Computed values

a-Al₂O₃ slab with 7.2 surface OH per nm², reaction O-[C4H12NSi]* + MoF6 → O-MoF5* + [C4H12NSi]F at a full inhibitor layer of bis(dimethylamino)dimethylsilane (bound by SiMe2(NMe2)2 + H* → SiC4H12N* + C2H7N; 1.8 per nm²), 1.11 nm² supercell by r2SCAN+rVV10 (remark: an unconfirmed saddle; one patch of a glass that a learned potential made; the slab has a lower form) => reacting Si···F separation at the transition state 1.64 Å, reacting Mo···O separation at the transition state 1.85 Å, reacting Si···O separation at the transition state 2.13 Å, reacting Mo···F separation at the transition state 2.40 Å